Q: What does r2SCAN ΔSCF on r2SCAN+rVV10 geometries give for an O atom (in C6H20HfLaN3O2; bonded to 2 H and La; donating an H bond to O) of the adsorbed product of the step La-O-H* + Hf(NMe2)4 → La-O-Hf(NMe2)3* + HNMe2 (earlier: LaCp3 binds at O-H and loses Cp as CpH, then H2O replaces the grafted group's Cp with OH, releasing CpH (twice)) on α-cristobalite SiO2 (101) with silanol number α_OH = 4.9 nm⁻² (single silanols) (adsorbed at a surface density of 0.61 × 10¹⁴ per cm²) (remark: its lab check passed, but had no case like this; the product may have lower forms)?
A: The initial-state contribution to the O 1s core-level shift relative to the substrate peak is 0.77 eV.